Computed values

Within DD-r2SCANH, calcium monoaluminate (space group P21/m) is found to have a calculated band gap of 8.68 eV. Within DD-r2SCANH with spin-orbit coupling, silver metagermanate (space group P212121) is found to have a calculated band gap of 1.75 eV. Experiment gives Ag2GeO3 (phase not stated) a band gap of 1.8 eV.